Simulation summary

When CaLa2ZrO6 (R3) is calculated with DFT (r2SCAN), the bulk modulus is 113 GPa.
When Zn2SeTe (Pmc21) is calculated with PET-OMat-S (machine-learned potential), the bulk modulus is 48 GPa.
When FeNi5Zn2C2 (I4/mmm, #139) is calculated with PET-OMat-S (machine-learned potential), the bulk modulus is 200 GPa.
When Ca3TaN3 (Cmcm, #63) is calculated with MACE-MPA-0 (machine-learned potential), the bulk modulus is 80 GPa.
When LaRh2GeP (I4mm, #107) is calculated with DFT (PBEsol), the bulk modulus is 144 GPa.
We ran hybrid DFT (HSE06) on Na2Li3InO4 (C2, #5) and found that its bulk modulus is 66 GPa.
When InGa3AsBi3 (R3m, #160) is calculated with DFT (PBEsol), the bulk modulus is 43 GPa.
We ran DFT (PBEsol) on BeZn3S2Se2 (Cmm2, #35) and found that its bulk modulus is 75 GPa.
We ran MACE-MPA-0 (machine-learned potential) on MgHfNi4 (F-43m) and found that its bulk modulus is 165 GPa.
When BaPtP2 (P2/m) is calculated with hybrid DFT (HSE06), the bulk modulus is 76 GPa.
When NbGe2 (I4/mmm) is calculated with hybrid DFT (HSE06), the bulk modulus is 159 GPa.
When In2Te5 (diindium pentatelluride) (I4/m, #87) is calculated with DFT (LDA), the bulk modulus is 26 GPa.
We ran PET-OMat-S (machine-learned potential) on InCu3S2 (C2/m) and found that its bulk modulus is 39 GPa.
We ran DFT (PBEsol) on Cu2FeSiS4 (I-42m, #121) (remark: not the ground state) and found that its bulk modulus is 93 GPa.
We ran DFT (PBEsol) on CaZnO2 (P4/mmm, #123) and found that its bulk modulus is 119 GPa.
We ran DFT (PBEsol) on Mg5TiAl2 (C222, #21) and found that its bulk modulus is 54 GPa.
We ran DFT (PBEsol) on Nb5C2N3 (P-6m2, #187) and found that its bulk modulus is 315 GPa.
When MgRuPtAl (F-43m, #216) is calculated with PET-OMat-S (machine-learned potential), the bulk modulus is 161 GPa.
We ran DFT (PBEsol) on Mg2VTaN4 (P2/m, #10) and found that its bulk modulus is 211 GPa.
We ran rev-vdW-DF2 on GaBNAs (P-6m2, #187) and found that its bulk modulus is 69 GPa.
We ran DFT (PBEsol) on Ga2AlAsSb2 (P3m1, #156) and found that its bulk modulus is 56 GPa.
We ran optPBE-vdW on IrSF (P3m1, #156) and found that its bulk modulus is 52 GPa.
We ran PET-OMat-S (machine-learned potential) on Hf3Ta3Sn2 (R32, #155) and found that its bulk modulus is 118 GPa.
We ran EAM (force field) on Zr3CuPtNiAl3 (P-6, #174) and found that its bulk modulus is 112 GPa.